First-principles data

[r2SCAN+rVV10] Ba0.743Pb0.257Te (Fm-3m), random substitutional alloy: average first-neighbour Pb–Te interatomic distance = 3.36 Å, average first-neighbour Ba–Te interatomic distance = 3.48 Å
[r2SCAN+rVV10] Ga0.378In0.622As (F-43m), random substitutional alloy: average first-neighbour In–As interatomic distance = 2.62 Å, average first-neighbour Ga–As interatomic distance = 2.47 Å
[r2SCAN+U] Ti0.1V0.9O2 (Pnma), random substitutional alloy: average first-neighbour V–O interatomic distance = 1.94 Å, average first-neighbour Ti–O interatomic distance = 1.96 Å
[r2SCAN meta-GGA] Cr0.25Hf0.75O2 (P21/c), random substitutional alloy: average first-neighbour Hf–O interatomic distance = 2.13 Å, average first-neighbour Cr–O interatomic distance = 2.03 Å
[r2SCAN+U] Pr0.75Y0.25VO3 (Pnma), random substitutional alloy: average first-neighbour Y–O interatomic distance = 2.47 Å, average first-neighbour Pr–O interatomic distance = 2.54 Å
[r2SCAN meta-GGA] MnMg0.25Al0.75Ge (P4/nmm), random substitutional alloy: average first-neighbour Mn–Al interatomic distance = 2.66 Å, average first-neighbour Mn–Mg interatomic distance = 2.79 Å, average first-neighbour Al–Ge interatomic distance = 2.69 Å, average first-neighbour Mg–Ge interatomic distance = 2.71 Å
[r2SCAN meta-GGA] SrRhIr (Fd-3m), random substitutional alloy: mean nearest-neighbour Rh–Rh distance = 2.74 Å, average first-neighbour Rh–Ir interatomic distance = 2.72 Å, mean nearest-neighbour Ir–Ir distance = 2.70 Å
[r2SCAN meta-GGA] Bi1.5Ca0.5Ru2O7 (Fd-3m), random substitutional alloy: average first-neighbour Ca–O interatomic distance = 2.49 Å, average first-neighbour Bi–O interatomic distance = 2.48 Å